crystal	symmetry	case	functional	remark	result
am-SiO$_{2}$ with a surface OH concentration of 4.1 per nm²	-	Ta atom (bonded to 5 F, and to O of the surface) of intact adsorbed TaF5, at a coverage of 0.69/nm²	PBEsol ΔSCF on r2SCAN+rVV10 geometries	its lab check passed, but had no case like this; one small patch, and a learned potential made the glass; the surface is metastable, as it has a lower form; its calibration, in a metal, may not carry over; less sure for a transition metal in a compound	Ta 4f7/2 core-electron binding energy (CEBE) from the adsorbate-free substrate's vacuum level on a scale anchored to one measured line 33.85 eV
a-InGaZnO (In:Ga:Zn = 3:1:1)	-	O atom (neighbours Ga at 1.86 Å (which has 4 O), In at 2.12 Å (5 O), In at 2.37 Å (6 O); 2.2 Å from the defect) at an O vacancy (charge +2; the missing O was bonded to 2 In and 1 Ga; nearest metals Ga at 1.9 Å, In at 2.2 Å, In at 2.2 Å, In at 3.4 Å and In at 3.8 Å)	r2SCAN	not checked against measurements; a learned potential made the glass; includes a lasting rearrangement of the glass; without the cell's charged background, about 0.2 eV higher per unit of positive charge; with the core hole its sign may differ	initial-state ΔBE(O 1s) vs. the O mean in the defect-free film 0.26 eV; O 1s BE shift (initial state only, same atom, defective minus pristine) 0.66 eV
reaction [Co(H$_{2}$O)$_{6}$]²⁺ + C$_{2}$H$_{4}$NO$_{2}$⁻ ⇌ [Co(C$_{2}$H$_{4}$NO$_{2}$)(H$_{2}$O)$_{4}$]⁺ + 2 H$_{2}$O in aqueous solution	-	ligand, in any protonation state: acetohydroxamate	ωB97M-V/C-PCM//B3LYP-D4 with no outer waters	the same calculation in ωB97M-V/SMD missed its lab check	log K for binding at 25 °C 21.6
pristine Si$_{0.5}$Ge$_{0.5}$(100) with tilted dimers in a p(2×2) arrangement	-	reaction AsH3 → AsH2* + H*, 1.22 nm² periodic slab, gas held at 10 Pa	transition-state theory on optB88-vdW//r2SCAN+rVV10	r2SCAN+rVV10 missed its lab check on sticking probabilities; a lower path may exist; one random arrangement of the alloy	Arrhenius parameter E$_{a}$ for the rate constant from the adsorbed state at 250 °C 0.26 eV; log10 k$_{fwd}$ (k$_{fwd}$ in s⁻¹, adsorbed reactant) at 250 °C 10.0; log10 of the backward rate constant (s⁻¹) at 250 °C 2.7; log10 of the gross forward rate per site in s⁻¹ at 250 °C, not corrected for the reverse reaction 4.4
gas-phase dissociative electron attachment e⁻ + Ru(C6H6)(cod) → Ru(cod)⁻ + C6H6	-	cod: 1,5-cyclooctadiene	ωB97M-V//ωB97X-D3(BJ)	not checked against measurements	thermodynamic energy threshold E$_{thr}$ at 0 K 2.47 eV
hexagonal B$_{2}$Zr	P6/mmm	substitutional Cu on the Zr site (Cu$_{\mathrm{Zr}}$), element-rich limits at μ$_{i}$ = μ$_{i}$(pure element) or where a vacancy formation energy reaches zero, other compounds neglected	PBEsol on r2SCAN geometries	not checked against measurements; may not be converged with the cell's size	Cu impurity formation energy in the Zr-rich limit, referenced to bulk Cu 5.08 eV; Cu impurity formation energy in the B-rich limit, referenced to bulk Cu 1.83 eV
fluorinated α-Al2O3(0001), with 5.1 terminal F and 5.1 bridging F per nm²	-	band of the Al-F stretch of F bonded to Al (mixed with the motion of the slab's own bonds; 7 modes per cell), 1.4 nm² per periodic cell	PBEsol	not checked against measurements; rough, from few k-points	total in-plane IR intensity per cell (both components added) 46 km/mol
cubic AlNi	Pm$\bar{3}$m	unsupported (111) film with a thickness of 1.07 nm, made, 13 atomic planes, Al termination on each side, ordered Cl adsorption on the top surface at 7.1 atoms nm⁻², [10$\bar{1}$] transport at 300 K, from projections onto atom-centered spheres	r2SCAN	-	fraction of the ballistic conductance carried by the adsorbed Cl atoms 1.9 %; layer-resolved ballistic conductance fraction (layer 1 from the top, Al plane) 1.5 %; layer-resolved ballistic conductance fraction (layer 2 from the top, Ni plane) 14.2 %; layer-resolved ballistic conductance fraction (layer 3 from the top, Al plane) 1.7 %; layer-resolved ballistic conductance fraction (layer 4 from the top, Ni plane) 15.8 %; layer-resolved ballistic conductance fraction (layer 5 from the top, Al plane) 1.4 %
Ru(0001) (clean surface)	-	reaction C2F3O2* → C2F3O* + O* at a full inhibitor layer of CF3COOH (bound by CF3COOH → C2O2F3* + ½ H2; 6.3 per nm²), in-plane cell area 1.57 nm²	optB88-vdW//r2SCAN+rVV10	r2SCAN+rVV10 missed its lab check on layers' densities and losses; the products may lie far above their lowest places	heat of reaction at the DFT energy level (ΔE), to adsorbed products 0.90 eV
indium gallium oxide (amorphous, 1 In per 1 Ga)	-	In atom (neighbours O at 2.03, 2.07, 2.08 and 2.12 Å; nearest metal In at 3.25 Å; 2.13 Å from the defect) at an O vacancy (charge +1; the missing O was bonded to 3 In and 1 Ga; nearest metals In at 1.9 Å, In at 2.1 Å, Ga at 2.4 Å, In at 2.6 Å and In at 3.8 Å)	LAK on r2SCAN geometries	not checked against measurements; a learned potential made the glass; the isotropic part lacks core polarization; this form is never the stable one in HSE06	a$_{iso}$(¹¹⁵In) 279 MHz; ¹¹⁵In HFCC (smallest-magnitude principal component) 256 MHz; principal value of A(¹¹⁵In) with the second-largest magnitude 261 MHz; strongest principal hyperfine coupling to the indium-115 nucleus 319 MHz
fluorinated m-HfO$_{2}$($\bar{1}$11) with 18.3 F/nm²	-	reaction Hf(acac)2* + 2 F* → Hf vacancy + HfF2(acac)2(g) at a top Hf atom (originally bonded to already come out onto the surface, 6.3 Å from its site, and has 6 F), restructured surface, 1.31 nm² supercell	HSE06-D3(BJ)//r2SCAN+rVV10	not checked against measurements; the surface has many rebuilt forms, and lower ones may exist; the surface is metastable, as it has a lower form	energy to desorb the etch product 3.98 eV
gas-phase dissociative ionization e⁻ + AlMe2(SiMe3) → AlMe2 + SiMe3⁺ + 2 e⁻	-	-	r2SCAN-D4//ωB97X-D3(BJ)	not checked against measurements	thermodynamic energy threshold E$_{thr}$ at 0 K 8.99 eV
monoclinic Ga$_{2}$O$_{3}$	-	missing Ga atom (v$_{\mathrm{Ga}}$), charge -1, spin 1, on the Ga site with 4 O at a mean 1.84 Å, about C2h symmetry, nucleus: Ga with 6 O at 1.92 to 2.09 Å, 1.97 Å from the atom with the most spin, mean of 4 alike	PBEsol on HSE06 geometries	-	⁶⁹Ga nuclear quadrupole coupling eQV_zz/h 11.1 MHz; integrated spin magnetization in the atom's Voronoi volume -0.005 electrons
the gas-phase ion-pair formation e⁻ + HfF2(NMe2)2 → HfF(NMe2)2⁺ + F⁻ + e⁻	-	-	PBE0-D3(BJ)//ωB97X-D3(BJ)	not checked against measurements	thermodynamic energy threshold E$_{thr}$ at 0 K 9.54 eV
the reaction Cu(dmap)2* → Cu(CH3N(CH3)CH2C(CH3)O)(dmap)* + H* on Al-terminated θ-CuAl2(001)	-	dmap: 1-dimethylamino-2-propoxide	harmonic transition-state theory on r2SCAN+rVV10//rev-vdW-DF2	the same calculation in rev-vdW-DF2 missed its lab check on barriers; the barrier may be too low, as DFT didn't follow the whole path	base-10 logarithm of the forward reaction rate constant in s⁻¹ at 200 °C 1.0; base-10 logarithm of the forward reaction rate constant in s⁻¹ at 300 °C 3.2; base-10 logarithm of the forward reaction rate constant in s⁻¹ at 400 °C 4.8; log10 of the reaction probability per gas-surface collision at 300 °C 0.0
chlorine substituting for oxygen in amorphous indium gallium oxide with In:Ga = 2:1	-	at E$_{F}$ = E$_{CBM}$, against ½Cl$_{2}$ and ½O$_{2}$	HISS	a learned potential made the glass; not checked against measurements; some sites trap no further electrons; some of its traps are shallow in r2SCAN, and may ionise in a larger cell	standard deviation of the formation energy over sites, charge state -1 0.69 eV
the gas-phase dissociative ionization e⁻ + C2F5Br → CF2Br + CF3⁺ + 2 e⁻	-	parent molecule: bromopentafluoroethane	B2GP-PLYP-D3(BJ)//ωB97X-D3(BJ)	this method's mean absolute error is over its lab check's limit	thermodynamic energy threshold E$_{thr}$ at 0 K 12.86 eV
second transition state in the aqueous cleavage of the Si-N bond of Si(OH)3-N(SiH3)2 (a cluster model of silicon nitride) by HF with acetic acid	-	3 further explicit waters, etchant at 1 mol/L, its parts already together, associative path; at this point: 2 H transfers	B3LYP-D4/C-PCM	-	Si–N distance to the leaving group 1.869 angstrom; magnitude of the imaginary wavenumber 110 cm-1
melt-quenched amorphous InGaZnO$_{4}$ (quench rate 3 K/ps)	-	O atom (neighbours Ga at 1.82 Å (which has 4 O), Zn at 1.91 Å (4 O), Ga at 1.92 Å (4 O); 2.49 Å from the defect) at interstitial H (charge -1; as H on metal; nearest metals Zn at 1.7 Å, Ga at 1.8 Å, Ga at 3.0 Å, Zn at 3.3 Å and Ga at 3.3 Å)	r2SCAN	such values missed their lab check; a learned potential made the glass; usually not the lowest form at this charge; includes a lasting rearrangement of the glass	C_Q(¹⁷O) 5.78 MHz; EFG asymmetry parameter η 0.59
wurtzite GaN with Sc on 33.3% of the cation sites	-	(0001) film at +2% biaxial strain, one quasi-random Ga32Sc16N48 cell	LDA	not checked against measurements	a-axis length 3.335 angstrom; c-axis lattice parameter 5.018 angstrom
reaction W(N(CH3)2)2* → W(CH3NCH2)(N(CH3)2)* + H* on Si-terminated tetragonal WSi2(112)	-	-	harmonic transition-state theory on optB88-vdW//rev-vdW-DF2	the same calculation in rev-vdW-DF2 missed its lab check on barriers	base-10 logarithm of the forward reaction rate constant in s⁻¹ at 200 °C 5.8; base-10 logarithm of the forward reaction rate constant in s⁻¹ at 300 °C 7.2; base-10 logarithm of the forward reaction rate constant in s⁻¹ at 400 °C 8.1; log10 of the backward rate constant in site⁻¹ s⁻¹ at 300 °C and unit coverages 3.1
Nb-substituted 2H-WSe$_{2}$ (P63/mmc, 3.12% of W replaced, N_Nb = 5.0×10²⁰ cm⁻³)	-	bulk layered compound, periodic impurities in the neutral charge state, lattice vectors from r2SCAN+rVV10 before doping, SOC off	LAK on r2SCAN+rVV10 geometries	not checked against measurements	change in VBM energy due to doping, with the host atom cores as reference 0.059 eV; VBM spectral weight 97 %; percentage contribution of niobium to the valence band maximum (VBM) 3.5 %; CBM shift upon doping, with host-core alignment 0.025 eV; unfolded spectral weight of the conduction band minimum 99 %; Nb character of the CBM 1.0 %
gaseous Ph⁻	-	singlet, anion of: phenyl radical	ωB97X-D3(BJ)	-	E$_{ZPE}$ 2.333 eV
W(110) (clean surface)	-	reaction BuSH → C4H9* + S* + H* (in which further bonds part too; BuSH = butanethiol), in-plane cell area 1.13 nm²	RPBE//r2SCAN+rVV10	r2SCAN+rVV10 missed its lab check on barriers; a lower path may exist	activation barrier from the adsorbed state 1.07 eV; transition-state energy referenced to the reactants at infinite separation 0.31 eV